| crystal | space group | system | theory | remark | isotropic ¹¹⁹Sn hyperfine coupling a [MHz] | axial ¹¹⁹Sn hyperfine coupling b (A∥ = a + 2b) [MHz] |
|---|---|---|---|---|---|---|
| cassiterite (tin(IV) oxide) | - | Ca substituting for Sn, charge -1, spin 1/2, about Cs symmetry, nucleus: Sn with 6 O at 1.99 to 2.08 Å, 4.77 Å from the atom with the most spin | r2SCAN on HSE06 geometries | the isotropic part lacks core polarization | 23.3 | 0.34 |
| α-quartz SiO2 | P3221 | Hf on Si's site next to Sn on Si's site, charge -1, spin 1/2, about C1 symmetry, nucleus: Sn with 4 O at 1.99 to 2.06 Å, part of the defect and with the most spin | HSE06 | a lower, rearranged state exists; the isotropic part lacks core polarization | -14255 | -223 |